Calculated properties

According to DFT-r2SCAN, Fe7 Te6 [Cmm2] has a formation energy from the elements of -0.10 eV per atom. According to DFT-r2SCAN, Ba3 Hf3 O13 Si2 [P$\bar{6}$2m] has a formation energy from the elements of -3.47 eV per atom. At the DFT-r2SCAN level, Ca2Al3C4 [C2/m] shows a formation energy from the elements of -0.29 eV per atom. At the r²SCAN+rVV10 level, CdZn(CN2)2 [P-4m2] shows a formation energy from the elements of -0.04 eV per atom. At the DFT-r2SCAN level, Be3AlTi4N7 [P3m1] shows a formation energy from the elements of -1.60 eV per atom. At the DFT-r2SCAN level, Bi2 Se2 Te1 [R3m] shows a formation energy from the elements of -0.38 eV per atom. When Bi2 Se2 Te1 (R-3m) is measured, the formation enthalpy is -128 kJ/mol. According to DFT-r2SCAN, WCo6Ga [Fm-3m] has a formation energy from the elements of 0.14 eV per atom. At the DFT-r2SCAN level, Al1 C1 Ca1 Mg1 N1 [P3m1] shows a formation energy from the elements of -0.64 eV per atom. According to DFT-r2SCAN, Cu2 Te4 W1 [I$\bar{4}$2m] has a formation energy from the elements of -0.09 eV per atom. According to DFT-r2SCAN, Br6 I8 Pt7 [Pnnm] has a formation energy from the elements of -0.22 eV per atom. At the r²SCAN+rVV10 level, Cl1 Hf1 K2 Te2 [P6$_3$/mmc] shows a formation energy from the elements of -1.44 eV per atom. According to r²SCAN+rVV10, ordered Rb$_{0.75}$Na$_{2.25}$Bi [Pm$\bar{3}$m] has a formation energy from the elements of -0.50 eV per atom. At the HSEsol level, GeSbTe [P3m1] shows a formation energy from the elements of -0.04 eV per atom. At the DFT-r2SCAN level, Hf5 N2 Zr2 [C2/m] shows a formation energy from the elements of -0.84 eV per atom. According to DFT-r2SCAN, O4 Ra2 Ti1 [P2$_1$/c] has a formation energy from the elements of -3.19 eV per atom. At the rev-vdW-DF2 level, Se2 Sn3 Ta1 [P6$_3$/mmc] shows a formation energy from the elements of -0.40 eV per atom.